Simulation summary

At the ωB97M-V//r²SCAN+rVV10 level, atomic H adsorbed on amorphous SiO2 with 4.1 Si-CH3 per nm² (coverage 0.69 per nm²) (remark: not checked against measurements; one small patch, and a learned potential made the glass; at best metastable, as a reacted form is lower in r2SCAN+rVV10) shows an adsorption energy (negative if bound) of 0.05 eV and an adsorption energy (against half a free H2 molecule) of 2.40 eV.
According to optB88-vdW//rev-vdW-DF2, AlCl₃ on Al/Sc-terminated Al₃Sc(111) (remark: the same calculation in rev-vdW-DF2 missed its lab check) has an adsorption energy (negative if bound) of -1.84 eV and a formation energy (against Al(s), HCl(g) and H2(g)) of -5.12 eV.
According to r²SCAN+rVV10, single Sc atom on free-standing graphene with a six-atom vacancy (one ring removed) whose 6 edge atoms are substituted by O (remark: not checked against measurements; the atom falls into the opening, which then holds it; leaving the opening costs more) has a barrier to pass through the sheet from where it lands of 0.00 eV.
At the r²SCAN+rVV10 level, free-standing h-BN monolayer with an Se adatom shows a most stable charge with Fermi level in mid gap of 0.00 e.